Calculated properties

At the SevenNet-0 (machine-learned potential) level, Sr2FePtSn6 (No. 38) shows a maximum phonon frequency at Γ (simulation cell) of 232.4 1/cm and a mixing energy relative to SrFeSn3 and SrPtSn3 in the I4mm structure of 0.545 meV/atom.
According to PET-OMat-S (machine-learned potential), a neutral Pd-on-Cu antisite in HfPd5Cu2 (C2/m) (32-atom cell, from the pure elements) has an E_form of 0.26 eV.